CaCu5-type YbNi5, Co(Ni) (8-fold site), substituted fraction x = 1/30 | PBEsol | lattice parameter a: 4.807 angstrom | lattice constant c: 3.883 angstrom | average distance from the impurity site to the 8 nearest atoms: 2.382 angstrom | atomic volume change ΔΩ/Ω0: 0.048 %
Sc2Co3Si (space group P63/mmc), (10-10) surface plane, film 8.6 angstroms in thickness | r2SCAN | magnetic moment: 0.44 μB per atom
Ir2Si (space group Pnma), Pt(Ir) (site 1 of 2), substituted fraction x = 1/16 | r2SCAN | lattice parameter a: 5.313 angstrom | b lattice parameter: 3.988 angstrom | lattice constant c: 7.650 angstrom | average distance from the impurity site to the 13 nearest atoms: 2.769 angstrom | atomic volume change ΔΩ/Ω0: 0.451 %
CrFe4Rh (space group F-43m), neutral Rh-on-Cr antisite, 24-atom cell, from the pure elements | MACE-MPA-0 (machine-learned potential) | formation enthalpy: -0.09 eV